Calculated properties

boron substituting for germanium with added hydrogen close to the interface between GeO<sub>2</sub> and Ge(001), in the germanium, 3.6 Å away from interface 1 by HISS (remark: one site in one model; the same calculation in HSE06 missed its lab check) => Fermi energy relative to the Ge VBM at which charge states 0 and -1 are equally stable 0.67 eV
single Ge vacancy in the near-interface region of HfO<sub>2</sub> on (001)-oriented Ge, 4-fold Ge-coordinated site in Ge, 7.5 Å away from interface 1, where the upper Ge(001) face meets HfO<sub>2</sub> by HSE06 (remark: one site in one model; not converged with the cell's size; this method missed its lab check) => Fermi energy relative to the Ge VBM at which charge states -1 and -2 are equally stable 0.23 eV, E<sub>CBM</sub>(Ge) − ε(-1/-2) 0.44 eV, thermodynamic charge-state transition energy (-1/-2) measured from the valence band top of amorphous HfO<sub>2</sub> 2.02 eV, CTL (-1/-2) depth below the a-HfO<sub>2</sub> CBM 3.53 eV
complex of one oxygen vacancy and 2 hydrogen atoms near the interface of Al<sub>2</sub>O<sub>3</sub> on Ge(001), depth 0.4 Å into a-Al<sub>2</sub>O<sub>3</sub> above interface 1, the upper Ge(001) face by TASK (remark: one site in one model; a metastable level in HSE06; the passivant doesn't stay bonded at the defect; includes a wider rearrangement of the stack; the same calculation in HSE06 missed its lab check) => Fermi energy relative to the Ge VBM at which charge states +1 and 0 are equally stable 0.16 eV
H interstitial close to the Ge(001)/SiO<sub>2</sub> interface, host a-SiO<sub>2</sub>, depth from interface 2: 5.6 Å, bonded neighbors: 1 O at q = +1, 1 Si at q = -1 by TASK (remark: one site in one model; its depth differs with its charge; the same calculation in HSE06 missed its lab check) => Fermi energy relative to the Ge VBM at which charge states +1 and -1 are equally stable 0.70 eV